* CuF (P3121): r²SCAN ΔHf -1.14 eV atom⁻¹
* scandium zirconium mercury boride Sc3Zr6Hg4B16 (P3m1, no. 156): r²SCAN ΔHf -0.87 eV atom⁻¹